Computed values

Calculations on HfTiMo2Si4 [C2/m] with r2SCAN+D3(BJ)-ATM yield a density of states within about 0.4 eV of the Fermi energy of 0.325 states/eV per atom.

With PBEsol, we obtain for an atomically thin sheet of Pd2Pt2Br7Cl a theoretical bandgap energy of 1.23 eV.

With PBEsol, we obtain for a film, in (001) orientation, of MnSe2 (about 9 Å thick, with tellurium in place of the outermost selenium) a magnetic moment per atom of 1.01 μB per atom.

With PBEsol, we obtain for a neutral gallium-on-indium antisite defect (next to 2 As and 2 P) in In2Ga4P5As [#6] (24-atom simulation cell) an average nearest-neighbor outward relaxation at the defect site of -0.120 angstrom and a maximum host-atom displacement Δr_max of 0.154 angstrom.